Computed values

We ran r2SCAN+rVV10 on monoclinic BeMgB$_{4}$C$_{4}$ (010) (Cm, #8) and found that its surface energy is 2.52 J m-2. We ran r2SCAN on monoclinic ScCo$_{2}$Sr$_{2}$N$_{3}$ (P2/m, #10) and found that its crystallographic density D$_{x}$ is 4.84 g/cm3, its E$_{hull}$ (compound itself excluded from the hull) is 107 meV/atom and its atomization energy per atom is 4.81 eV/atom. When cubic Be$_{2}$Fe (331) (Fd$\bar{3}$m, #227) is calculated with r2SCAN, the surface energy is 3.01 J m-2. We ran r2SCAN+rVV10 on In2WO7 (I4/m) and found that its net magnetization is 0.00 μB/atom. When rhombohedral RuCa$_{4}$O$_{6}$ (R$\bar{3}$c, #167) is calculated with r2SCAN, the crystallographic density D$_{x}$ is 4.25 g/cm3, the E$_{hull}$ (compound itself excluded from the hull) is 15 meV/atom and the atomization energy per atom is 5.56 eV/atom. When Mo2S5 (P1) is calculated with r2SCAN+rVV10, the crystallographic density D$_{x}$ is 4.33 g/cm3, the E$_{hull}$ (compound itself excluded from the hull) is 14 meV/atom and the atomization energy per atom is 4.75 eV/atom. When rhombohedral HgCu$_{3}$S$_{8}$ (R$\bar{3}$, #148) is calculated with r2SCAN+rVV10, the bulk modulus B$_{0}$ is 84 GPa. When orthorhombic WZrZnO$_{6}$ (Pbcn, #60) is calculated with r2SCANh, the computed VBM–CBM gap is 4.65 eV.